{"compound": "a-InGaZnO (In:Ga:Zn = 3:1:2)", "system": "O atom (bonded to 1 In, 1 Ga and 2 Zn; to 1 In, 1 Ga and 1 Zn without the defect; 2.76 Å from the defect) at interstitial H (charge +1; as a hydroxyl; nearest metals Zn at 2.3 Å, Zn at 2.4 Å, In at 2.6 Å, In at 2.6 Å and In at 2.8 Å)", "method": "HSE06 on r2SCAN geometries", "remark": "such values missed their lab check; a learned potential made the glass", "quadrupole coupling C_Q of ¹⁷O [MHz]": -2.43}
{"compound": "Mo (molybdenum)", "space_group": "#229", "system": "hydrogen interstitial at a 71° mixed dislocation with Burgers vector b = 1/2⟨111⟩, Burgers vector b = 1/2⟨111⟩, ξ = ⟨111⟩, glide on (110), linear defect density of 1 per 8.1 Å", "method": "PBEsol", "distance from H to its nearest atom (at the core) [Å]": 1.93, "Löwdin charge of H (at the core) [e]": -0.15, "distance of its best site from the core's centre [Å]": 2.1, "excess Voronoi volume of its best site in the clean core [%]": 8.0}
{"compound": "wurtzite GaN with In on 8.33% of the cation sites", "system": "(0001) film at -2% biaxial strain, one quasi-random Ga44In4N48 cell", "method": "r2SCAN+rVV10", "remark": "not checked against measurements", "electromechanical coupling kt² [%]": 1.0}
{"compound": "hexagonal lanthanum(III) oxide", "system": "O-site vacancy next to a N dopant on an O site, charge -1, on the O site with 6 La at 2.73 Å and the O site with 4 La at 2.37 to 2.45 Å, atom: O with 6 La at 2.65 to 2.83 Å and 1 N at 3.25 Å, 3.3 Å from the defect", "method": "r2SCAN ΔSCF", "remark": "such values missed their lab check", "core-level O 1s binding-energy shift (relative to the same site in the perfect crystal) [eV]": -0.15, "core-level O 1s binding-energy shift (relative to the mean over O's sites in the perfect crystal) [eV]": -0.41, "initial-state part of the O 1s shift (relative to the same site in the perfect crystal) [eV]": -0.13, "final-state (screening) part of the O 1s shift (relative to the same site in the perfect crystal) [eV]": -0.02}
{"compound": "transfer of one hydrogen atom from NH3* to the surface, leaving NH2*, on Ir(111) initially covered with 1.2 EtCp groups/nm²", "system": "slab area 1.61 × 10⁻¹⁴ cm² per cell", "method": "harmonic transition-state theory on r2SCAN+rVV10//rev-vdW-DF2", "remark": "the same calculation in rev-vdW-DF2 missed its lab check on clean surfaces' barriers", "log10 of the forward rate constant in s⁻¹ (200 °C)": 1.1, "log10 of the forward rate constant in s⁻¹ (300 °C)": 3.1, "log10 of the forward rate constant in s⁻¹ (400 °C)": 4.5, "log10 of the backward rate constant in s⁻¹ (300 °C, per site at unit coverages)": 5.9}
{"compound": "V_O + F near the Al2O3/Si(001) interface", "system": "0.2 Å into the amorphous Al2O3 from interface 1, the upper (001) face of Si against Al2O3", "method": "TASK", "remark": "one site in one model; a metastable level in HSE06; the same calculation in HSE06 missed its lab check", "transition level above valence band of Si (0/-1) [eV]": 0.12}
{"compound": "the reaction SiF2I* → SiFI* + F* on Si-terminated PtSi(011) (axes b < a < c)", "method": "RPBE//rev-vdW-DF2", "remark": "not checked against measurements", "reaction energy (each species adsorbed separately) [eV]": -0.08}
{"compound": "rutile stannic oxide", "space_group": "#136", "system": "B interstitial", "method": "DD-RSH-CAM + a hydrogenic model with r2SCAN's band mass", "remark": "a lower state may be missing; the host's gap may be too wide; this method missed its lab check", "transition level above valence band (+3/+2) [eV]": 3.92, "transition level below conduction band (+3/+2) [eV]": 0.22, "transition level above valence band (+2/+1) [eV]": 4.04, "transition level below conduction band (+2/+1) [eV]": 0.10, "transition level above valence band (+1/0) [eV]": 4.12, "transition level below conduction band (+1/0) [eV]": 0.03}
{"compound": "polar Pca2₁ phase of Hf0.5Zr0.5O2 with 3.12 cat.% Ca and compensating vacancies on 1.56% of O sites", "system": "(001) film, biaxial strain ε = -1%, one quasi-random cation arrangement in a Zr16Hf15CaO63 cell", "method": "r²SCAN", "remark": "not checked against measurements", "lattice constant a [Å]": 5.216, "lattice constant b [Å]": 5.005, "lattice constant c [Å]": 5.131}
{"compound": "180° domain wall on (010) in polar orthorhombic (Pca21) ZrO2", "system": "tetragonal pattern retained, half-cell shift of the polar layers, ε_a = +1.5% and ε_b = 0% normal to the polar axis", "method": "HSE06 on r2SCAN+rVV10 geometries", "remark": "not checked against measurements", "calculated band gap (of a single domain, on the supercell's k-mesh) [eV]": 5.50, "calculated band gap (with the walls, on the supercell's k-mesh) [eV]": 5.48, "valence band edge relative to a single domain's [eV]": 0.04, "conduction band edge relative to a single domain's [eV]": 0.02}
{"compound": "Heusler LiIrGa2", "system": "at the r2SCAN equilibrium geometry", "method": "r2SCAN + Boltzmann transport with a constant relaxation time", "remark": "this method missed its lab check on Hall coefficients for a constant mean free path", "ordinary weak-field Hall coefficient at 295 K (negative if electron-like) [×10⁻¹⁰ m³/C]": 1.06}
{"compound": "free-standing (001) slab of antipolar orthorhombic (Pbca) HfO2 with 6 cation layers", "system": "10.0 × 5.2 × 5.0 Å cell setting, +1.5% equibiaxial strain, adsorbate-free", "method": "r2SCAN+rVV10", "remark": "not checked against measurements", "spacing between cation layers 1 and 2 (counted from the surface, mean of both faces) [Å]": 2.442, "spacing between cation layers 2 and 3 (counted from the surface, mean of both faces) [Å]": 2.496, "spacing between cation layers 3 and 4 (counted from the surface, mean of both faces) [Å]": 2.491}
{"compound": "bare Cu(111) surface", "system": "tetrakis(dimethylamido)hafnium adsorbed on a full inhibitor layer of acetylacetone (enol) (bound by Hacac → C5H7O2* + ½ H2; 2.7 per nm²), 1.48 nm² of surface per supercell", "method": "r2SCAN+rVV10", "remark": "includes a rearrangement of the surface; the inhibitors move aside, over an unknown barrier", "shortest distance from the molecule's Hf to an inhibitor's O [Å]": 2.18, "height of the precursor's Hf above the undisturbed layer's top heavy atom [Å]": 1.8, "net Bader charge of the adsorbed molecule [e]": 0.48}
{"compound": "aqueous SiF-Si across the dimer of a nine-atom cage cut from Si(100) and capped with H", "system": "reactant state, dash marks the bond to be attacked", "method": "ωB97M-V/SMD//B3LYP-D4", "Si-Si Wiberg bond order (bond to the leaving group)": 0.94, "intrinsic atomic orbital charge on the central Si [e]": 0.60, "intrinsic atomic orbital charge on the leaving Si [e]": 0.01, "HOMO energy [eV]": -8.915, "LUMO energy (may be a diffuse state) [eV]": -0.143}
{"compound": "gaseous YCl3(NH3)", "system": "name: amminetrichloroyttrium", "method": "ωB97X-D3(BJ)", "Y-Cl distance (center to ligand) [Å]": 2.460, "Y-N distance [Å]": 2.422, "smallest Cl-Y-Cl angle [degrees]": 119, "largest Cl-Y-Cl angle [degrees]": 120, "Cl-Y-N angle [degrees]": 95}
{"compound": "SiO2-covered GaN(1-100)", "system": "Si atom (bonded to 4 O at 1.58 to 1.61 Å; 5.4 Å into the amorphous SiO2 from the interface) in a stack", "method": "HSE06 ΔSCF", "remark": "atoms' shifts narrowly missed their lab check; one small model of the interface; the frozen core made Si's shifts 12% too large in test molecules", "core-level Si 2p binding-energy shift (relative to the mean line inside the amorphous SiO2) [eV]": -0.20}
{"compound": "Ce-doped polar orthorhombic Hf0.5Zr0.5O2 (Pca2₁) with Ce on 6.25% of cation sites", "system": "film orientation (001), biaxial strain 0%, one Hf15Zr15Ce2O64 SQS, switching path: uniform, polar ↔ spacer layer swap", "method": "HSE06 on r2SCAN+rVV10 geometries", "calculated band gap (at the transition state) [eV]": 4.21}
{"compound": "the transition state of the gas-phase oxidative addition Ru(chd)(CO)2 + HCl → RuH(chd)Cl(CO)2", "system": "singlet path, step 1 of 2; chd: 1,3-cyclohexadiene", "method": "ωB97X-D3(BJ)", "magnitude of the imaginary frequency [cm-1]": 372, "total Hirshfeld charge on the first reactant's atoms [e]": -0.12}
{"compound": "dissociative attachment process e + TaF4Cl → Cl⁻ + TaF4 in the gas phase", "method": "PBE0-D3(BJ)//ωB97X-D3(BJ)", "remark": "not checked against measurements", "thermochemical threshold energy at 0 K [eV]": 0.73}
{"compound": "MoSi2 (molybdenum disilicide)", "space_group": "#139", "system": "vacancy-mediated migration of Au, Si-site substitutional–vacancy pair, vacancy also on the Si site", "method": "PBEsol on r2SCAN geometries", "remark": "not checked against measurements; activation energies built on it missed their lab check", "migration barrier (within the (001) plane) [eV]": 0.70, "upper bound on the migration barrier (in all three dimensions) [eV]": 1.84, "top of the highest hop in which the guest moves (above the lowest guest-vacancy pair) [eV]": 0.20}
{"compound": "gaseous BCl(NH2)2", "system": "name: diaminochloroborane", "method": "ωB97M-V//ωB97X-D3(BJ)", "vertical ionization energy [eV]": 9.81}
{"compound": "low-density non-crystalline InGaZnO4 (mass density 4.75 g/cm³)", "system": "Zn atom (bonded to 4 O; 3.92 Å from the defect) at an O vacancy (charge +2; the missing O was bonded to 1 In and 3 Zn; nearest metals In at 2.0 Å, Zn at 2.0 Å, Zn at 2.3 Å, Zn at 3.1 Å and Zn at 3.2 Å)", "method": "HSE06 on r2SCAN geometries", "remark": "such values missed their lab check; a learned potential made the glass", "quadrupole coupling C_Q of ⁶⁷Zn [MHz]": 39.5}
{"compound": "diamond cubic silicon", "space_group": "#227", "system": "substitutional Zn dopant next to a substitutional As dopant, charge state -1", "method": "r²SCAN", "remark": "such values missed their lab check; one k-point can split like atoms by about 0.3 eV; the frozen core may make Si's shifts 10 to 20% too large", "initial-state Si 2p binding-energy shift from the perfect crystal (mean over 3 atoms 2.9 Å from the defect's centre) [eV]": -0.99, "initial-state Si 2p binding-energy shift from the perfect crystal (mean over 3 atoms 3.0 Å from the defect's centre) [eV]": 0.16, "initial-state Si 2p binding-energy shift from the perfect crystal (mean over 2 atoms 4.0 Å from the defect's centre, the lower in value of 2 sorts there) [eV]": -0.39, "initial-state Si 2p binding-energy shift from the perfect crystal (mean over 5 atoms 4.0 Å from the defect's centre, the higher in value of 2 sorts there) [eV]": -0.18, "initial-state Si 2p binding-energy shift from the perfect crystal (mean over 3 atoms 4.8 Å from the defect's centre) [eV]": -0.41}
{"compound": "α-PbO2-type TiO2 supercell of 8 formula units with 2 Ti replaced by Ga and another 1 by Mo", "system": "lowest in energy of the arrangements tried, cell shape and volume relaxed, space group C2", "method": "r2SCAN+rVV10", "remark": "not checked against measurements; the α-PbO2-type cell's phonons weren't tested", "mean bond length of Ti [Å]": 1.926, "effective coordination number of Ti": 5.2, "mean bond length of Mo [Å]": 1.867, "effective coordination number of Mo": 5, "mean bond length of Ga [Å]": 1.974, "effective coordination number of Ga": 5.8}
{"compound": "bare W(110) surface", "system": "reaction iPrOH → OiPr* + H* (by O-H scission; iPrOH = isopropanol), 1.13 nm² of surface per supercell", "method": "optB88-vdW//r2SCAN+rVV10", "remark": "not checked against measurements", "reaction energy (from the separated reactants to the adsorbed products, with the surface annealed) [eV]": -2.57}
{"compound": "one Fe atom on free-standing monolayer 1H-MoS2 with O in place of both S atoms of one column", "method": "r2SCAN+rVV10", "remark": "this method missed its lab check; a site away from the opening is lower", "binding energy (at its deepest site, against the free atom, positive if bound) [eV]": 1.97, "energy relative to bulk Fe (at its deepest site) [eV]": 2.91, "energy relative to an adatom on the pristine sheet (at its deepest site) [eV]": 0.10}
{"compound": "polar Pca2₁ phase of ZrO2 with 18.8 cat.% Al and compensating vacancies on 4.69% of O sites", "system": "stress-free, one Zr26Al6O61 SQS, monodomain, 1 = long axis, 3 = polarization direction with fluorite as the nonpolar reference", "method": "HSE06", "remark": "not checked against measurements; the polar phase is strongly distorted", "elastic constant C44 [GPa]": 49, "elastic constant C55 [GPa]": 51, "elastic constant C66 [GPa]": 79}
{"compound": "YPb3", "space_group": "#221", "system": "at the r2SCAN equilibrium geometry", "method": "LAK + Boltzmann transport with a constant mean free path", "remark": "the same calculation in r2SCAN missed its lab check", "apparent carrier density from the size of the mean Hall coefficient at 295 K [×10²² cm⁻³]": 3.83, "Hall mobility at 295 K per nm of mean free path [cm²/(V s)]": 1.62}
{"compound": "As2Se3 (arsenic(III) selenide)", "space_group": "#12", "system": "Ru interstitial", "method": "r2SCAN+rVV10 with HSE06 band edges", "remark": "a lower state may be missing; a further charge may be stable; this method missed its lab check", "lowest stable charge [e]": 0.00}
{"compound": "Si dangling bond back-bonded to two Si and one O near the HfSiO4/Si(001) interface", "system": "0.6 Å deep in Si, interface 2, bottom Si(001)/HfSiO4 interface", "method": "r²SCAN", "remark": "one site in one model; the same calculation in HSE06 failed its lab check", "transition level above valence band of Si (+1/0) [eV]": 0.09}
{"compound": "alpha-quartz silicon dioxide", "system": "Cr dopant on a Si site, minimum-energy configuration at every charge state", "method": "HSE06", "remark": "the supercell may bias an open shell's anisotropy; not checked against measurements", "change in formation energy at a hydrostatic volume change of -1.5% (charge 0) [meV]": 18, "change in formation energy at a hydrostatic volume change of +1.5% (charge 0) [meV]": -17, "change in formation energy at -2% biaxial strain in the (001) plane (charge 0) [meV]": 42, "change in formation energy at +2% biaxial strain in the (001) plane (charge 0) [meV]": -39, "change in formation energy at -1% strain under uniaxial stress along [100] in the most favourable orientation (charge 0) [meV]": 0, "change in formation energy at +1% strain under uniaxial stress along [100] in the most favourable orientation (charge 0) [meV]": -16}
{"compound": "gas-phase dissociation NEtMe2 → (CH3)2NCHCH3 + H", "system": "parent molecule: ethyldimethylamine", "method": "PBE0-D3(BJ)//ωB97X-D3(BJ)", "remark": "not checked against measurements", "bond dissociation energy at 0 K [eV]": 3.68}